compound  case  method  remark  result
a (001) superlattice of perovskite SrZrO3 and BaZrO3  1 and 1 cation planes in turn, stress-free, space group P21/m  DD-PBE0 on r²SCAN+rVV10 geometries  not checked against measurements; its symmetry isn't settled  theoretical energy gap 5.36 eV
a (001) superlattice of perovskite BaTiO3 and BaZrO3  1 and 1 cation planes in turn, stress-free, space group Amm2  HSE06 on r²SCAN+rVV10 geometries  not checked against measurements  theoretical energy gap 4.33 eV
Gd-substituted polar orthorhombic Hf0.5Zr0.5O2 with Gd on 6.25% of cation sites and 1.56% of the O sites vacant to compensate it  +2% biaxially strained (001) film, disorder represented by a single Hf15Zr15Gd2O63 SQS, concerted polarization flip via Pbcm as the oxygens pass between cations from one side of their plane to the other  HSE06 on r²SCAN+rVV10 geometries  4f levels left out  theoretical energy gap (at the transition state) 4.71 eV
monoclinic (P21/c) Hf0.5Zr0.5O2 with Ga on 3.12% of the cation sites and P on 3.12% of the cation sites  stress-free, one quasi-random Hf15Zr15GaPO64 cell  HSE06  not checked against measurements  theoretical energy gap (counting any defect levels) 5.45 eV
polar Pca2₁ phase of ZrO2 with 6.25 cat.% Al and H on 3.12% of anion sites  fully relaxed, one Zr30Al2O62H2 SQS, lowest unconstrained polarization switching pathway found for 32 f.u.  HSE06 on r²SCAN+rVV10 geometries  -  theoretical energy gap (at the transition state) 5.34 eV
antiparallel bilayer of GaSe-type AlSe on GaSe in AbbA CbbC stacking  stacking order: bottom → top, anions: uppercase, in-plane lattices: strained to match  LDA  not checked against measurements  theoretical energy gap 1.44 eV
layered hexagonal (held flat) AlN with Mg on 16.7% of the cation sites and Zr on 16.7% of the cation sites  clamped to the wurtzite phase's (0001) plane at -3% biaxial strain, one quasi-random Al32Mg8Zr8N48 cell  LDA  the same calculation in HSE06 missed its lab check  theoretical energy gap (counting any defect levels) 0.93 eV
P21/c HfO2 co-doped with 3.12% Al and 3.12% Sc on the cation sublattice, charge-compensated by vacancies on 1.56% of O sites  fully relaxed, single Hf30AlScO63 SQS  PBEsol  not checked against measurements  theoretical energy gap (counting any defect levels) 3.84 eV